{"formula": "amorphous phase of In-Ga-Zn-O with 3:1:1 cation stoichiometry", "case": "Ga atom (bonded to 5 O at 1.91 to 1.97 Å), no defects, quench #8", "xc": "r2SCAN with semicore states", "remark": "such values missed their lab check; a learned potential made the glass", "C_Q (e²qQ/h) of ⁷¹Ga [MHz]": 21.2}
{"formula": "amorphous phase of In-Ga-Zn-O with 5:1:6 cation stoichiometry", "case": "O atom (bonded to 4 In; to 3 In and 1 Zn without the defect; 3.39 Å from the defect) at an O vacancy with one H 2.5 Å away (charge -1; as H on metal; the missing O was bonded to 2 In and 2 Zn; the metals nearest to the vacant site are In at 1.6 Å, In at 1.9 Å, In at 2.5 Å, Zn at 2.5 Å and Zn at 2.8 Å)", "xc": "HSE06 on r2SCAN geometries", "remark": "such values missed their lab check; a learned potential made the glass; it may ionize in a larger cell; metals trap two of the electrons, and in HSE06 such forms are almost never as stable as charge +1; includes a lasting rearrangement of the glass", "¹⁷O quadrupolar coupling constant C_Q [MHz]": -2.64}
{"formula": "clean monoclinic HfO2(001) slab", "case": "F atom (in BF2; bonded to B, and to Hf of the surface) of reacted BF3 (split into BF2 (on Hf and O) and F (on Hf)), areal coverage of 0.95 per square nanometer", "xc": "HSE06 ΔSCF on r2SCAN+rVV10 geometries", "remark": "not checked against measurements; the surface is metastable, as it has a lower form; other products may be lower", "F 1s binding energy shift relative to F bonded to B in gas-phase BF3 [eV]": -2.83}
{"formula": "rutile titanium dioxide", "sg": "P42/mnm, #136", "case": "titanium-site gallium complexed with titanium-site gallium (Ga_Ti–Ga_Ti), charge -2, atom: O with 1 Ti at 1.85 Å and 2 Ga at 1.95 Å, 2.0 Å from the defect", "xc": "HSE06 ΔSCF on r2SCAN geometries", "remark": "such values missed their lab check", "O 1s core-level shift relative to the perfect crystal [eV]": -0.07}